Computed values

crystal; symmetry; case; method; slip vector length [Å]
GaSb; F-43m, No. 216; γ-line for a rigid shift of 1/6[11-2] on the (111) plane, in the glide set, with 2×10²⁰ free electrons per cm³; DFT (r2SCAN); 2.504
CdTe; F-43m, No. 216; γ-line for a rigid shift of 1/2[1-10] on the (110) plane; DFT (r2SCAN); 4.637